{"compound": "interstitial O in amorphous InGaZnO4 (cooled at 3 K/ps)", "system": "at a site where it rests at charge 0 as a peroxide ion, with O bonded to Ga at 1.92 Å, In at 2.22 Å, and O bonded to Ga at 1.94 Å, In at 2.14 Å", "method": "r2SCAN", "remark": "a learned potential made the glass; not checked against measurements, and a related check on crystals missed; a single hole may be bound too weakly; one site in one model", "(0/1−) defect level below the bottom of the conduction band [eV]": 0.33, "(1−/2−) defect level below the bottom of the conduction band [eV]": 0.63, "(0/1−) defect level above the top of the valence band [eV]": 1.10, "(1−/2−) defect level above the top of the valence band [eV]": 0.81}
{"compound": "oxygen vacancy in amorphous In–Ga–Zn–O (In:Ga:Zn = 1:4:1)", "system": "N = 174 atoms, sample 7", "method": "HSE06", "remark": "a learned potential made the glass; not checked against measurements; the RPA puts such levels lower in energy", "trap depth below EC of the (+2/0) level, with the energetically preferred site taken for each charge [eV]": 0.06}
{"compound": "a-In-Ga-O (In:Ga = 3:1) containing an O_i defect", "system": "site relaxing to a peroxide at q = 0, first O: d(O–In) = 2.11, 2.13 Å, second O: d(O–In) = 2.12 Å, d(O–Ga) = 2.14 Å", "method": "DD-PBE0", "remark": "a learned potential made the glass; not checked against measurements, and a related check on crystals missed; a single hole may be bound too weakly; one site in one model; includes a lasting rearrangement of the glass", "(0/1−) defect level below the bottom of the conduction band [eV]": 0.41, "(0/1−) defect level above the top of the valence band [eV]": 2.57}
{"compound": "Cu adatom on free-standing monolayer h-BN", "method": "r²SCAN+rVV10 + SOC", "remark": "the conduction band edge is a weakly bound state; such values missed their lab check", "(1+/0) defect level below the bottom of the conduction band [eV]": 4.50, "(0/1−) defect level below the bottom of the conduction band [eV]": 1.12}
{"compound": "O interstitial in amorphous In-Ga-Zn-O (In:Ga:Zn = 5:1:3)", "system": "settles as a peroxide anion when the defect charge is 0, O coordination 1.87 Å (Ga) and 2.20 Å (In), partner O coordination 1.98 and 2.07 Å (both Zn)", "method": "DD-PBE0", "remark": "a learned potential made the glass; not checked against measurements, and a related check on crystals missed; a single hole may be bound too weakly; one site in one model", "(0/1−) defect level below the bottom of the conduction band [eV]": 0.55, "(1−/2−) defect level below the bottom of the conduction band [eV]": 1.12, "(0/1−) defect level above the top of the valence band [eV]": 2.33, "(1−/2−) defect level above the top of the valence band [eV]": 1.75}
{"compound": "O interstitial in amorphous In-Ga-Zn-O (In:Ga:Zn = 1:3:2)", "system": "at a site where it rests at charge 0 as a peroxide ion, with O bonded to Zn at 1.98 Å, Zn at 2.07 Å, and O bonded to Ga at 1.85 Å, Ga at 2.13 Å", "method": "DD-PBE0", "remark": "a learned potential made the glass; not checked against measurements, and a related check on crystals missed; one site in one model; includes a lasting rearrangement of the glass", "(0/2−) defect level below the bottom of the conduction band [eV]": 1.63, "(0/2−) defect level above the top of the valence band [eV]": 2.44}
{"compound": "O vacancy binding two H atoms in amorphous In-Ga-O (In:Ga = 1:5)", "system": "averaged across sites", "method": "r2SCAN", "remark": "a learned potential made the glass; not checked against measurements; the RPA puts such levels lower in energy", "(2+/0) defect level below the bottom of the conduction band [eV]": -0.23, "CTL (+2/0) depth from the CBM, including any downhill hop at each charge [eV]": -0.21}
{"compound": "V_O in a-In-Ga-O (In:Ga = 2:1)", "system": "N = 180 atoms, sample 4", "method": "HISS", "remark": "a learned potential made the glass; not checked against measurements", "trap depth below EC of the (+2/0) level, with the energetically preferred site taken for each charge [eV]": -0.39}